Simulation summary

monoclinic Ga2Al4InP7 (Cm, no. 8) by hybrid DFT (HSE06) => theoretical density 3.247 g cm⁻³, average distance from each atom to its closest neighbor 2.378 Å, a 27.94 Å, b-axis length 3.910 Å, unit cell dimension c 5.531 Å, lattice parameter β (conventional cell) 101.4 °
tetragonal Hf3Si (I4/mmm, no. 139) by DFT (r2SCAN) => theoretical density 11.96 g cm⁻³, average distance from each atom to its closest neighbor 2.924 Å, a 4.135 Å, unit cell dimension c 9.155 Å, ⟨d⟩ from the Hf site to its 12 NNs 3.031 Å
Hf2WSSe5 (P3m1) by r2SCAN+rVV10 => theoretical density 7.731 g cm⁻³, average distance from each atom to its closest neighbor 2.597 Å, a 3.612 Å, unit cell dimension c 18.40 Å, ⟨d⟩ from the W site to its 6 NNs 2.583 Å
tetragonal Cd2SnPbSb4 (I-4, no. 82) by DFT (r2SCAN) => theoretical density 6.016 g cm⁻³, average distance from each atom to its closest neighbor 2.840 Å, a 6.602 Å, unit cell dimension c 13.14 Å, average distance d_avg from Sn to the 4 nearest atoms 2.839 Å, average distance d_avg from Pb to the 4 nearest atoms 2.924 Å